monoclinic FLi$_{5}$O$_{4}$V [Cc] by HSE06 -> sizes of the largest moments within atomic spheres (V) 0.72 μB
BaAgAl [P21/c] by r2SCAN -> resistivity times mean free path along worst axis 48.4 ×10⁻¹⁶ Ω m²
TaNi8 [I4/mmm] by r2SCAN -> net spin moment (with spin-orbit coupling) 2.48 μB per formula unit
orthorhombic MgZr$_{3}$ [Pmmn] by r2SCAN -> calculated band gap 0.0 eV